## BiSbSeTe2 (R3m, #160), P-for-Se substitution, substituted fraction x = 1/7
PBE+D3(BJ) results
calculated highest occupied to lowest unoccupied eigenvalue gap: 0.000 eV

## LaGd3O6 (Pm, #6), N-for-O substitution (site 1 of 6), substituted fraction x = 1/18
HSE results
calculated highest occupied to lowest unoccupied eigenvalue gap: 2.341 eV
total spin moment per cell: 64 μ_B
maximum spin magnetic moment on a single atom: 6.869 μ_B

## RuGe (Pm-3m), neutral Ru vacancy, 32-atom cell
DFT-LDA results
calculated highest occupied to lowest unoccupied eigenvalue gap: 0.000 eV

## PbSn2SSe2 (P-3m1, #164), neutral interstitial Cu, 24-atom simulation cell
GGA-PBEsol results
calculated highest occupied to lowest unoccupied eigenvalue gap: 0.000 eV